* LiGdSe2 in R-3m, Zr substituting for Gd, 1 in 7: PBEsol substitutional energy 1.62 eV
* ordered Zr0.5Ti0.5SnSe4 in P2/m, two-dimensional crystal, 1L: PBE+D3(BJ) DOS within ~0.2 eV of E_F 0.222 states/eV per atom